Q: What does r2SCAN+rVV10 give for a substrate-free Hf0.5Zr0.5O2 film 12 cation layers thick, cut parallel to the (011) plane of the non-polar Pbcn crystal (indices based on a 4.9 × 5.7 × 5.2 Å unit cell, layered Hf/Zr ordering, bare surfaces) (remark: not checked against measurements)?
A: The effective coordination number in cation layer 7 (counted from the face with the higher vacuum level) is 5.8, the effective coordination number in cation layer 8 (counted from the face with the higher vacuum level) is 5.8, the effective coordination number in cation layer 9 (counted from the face with the higher vacuum level) is 5.8, the effective coordination number in cation layer 10 (counted from the face with the higher vacuum level) is 5.9, the effective coordination number in cation layer 11 (counted from the face with the higher vacuum level) is 5.6 and the effective coordination number in cation layer 12 (counted from the face with the higher vacuum level) is 4.5.

Task: estimate the r2SCAN+rVV10 result for a Pca2_1 ZrO2 (001) slab in vacuum (12 cation layers) (polarization along c, 1 OH⁻ adsorbed on the positive surface and 1 H⁺ on the negative surface per 27 Å² cell) (remark: not checked against measurements).
Answer: effective coordination number in cation layer 7 (counted from the polarization's positive face) 6.8, effective coordination number in cation layer 8 (counted from the polarization's positive face) 6.8, effective coordination number in cation layer 9 (counted from the polarization's positive face) 6.8, effective coordination number in cation layer 10 (counted from the polarization's positive face) 6.8, effective coordination number in cation layer 11 (counted from the polarization's positive face) 6.6 and effective coordination number in cation layer 12 (counted from the polarization's positive face) 5.7

Task: estimate the r2SCAN+rVV10 result for a free-standing (011) film of 8 cation layers cut from polar orthorhombic (Pca21) HfO2 (polar axis c, with 1 × (NH2⁻ added on the positive face and H⁺ added on the negative face) per 37 Å² cell) (remark: not checked against measurements).
Answer: effective coordination number in cation layer 7 (counted from the polarization's positive face) 6.9 and effective coordination number in cation layer 8 (counted from the polarization's positive face) 5.3